First-principles data

- FeB-type TiSi (Pnma, orthorhombic): WC (remark: doubtful: it includes the strain energy of another functional's geometry) formation energy per atom -0.8 eV per atom [measured: formation enthalpy = -159 kJ/mol, or -0.824 eV/atom]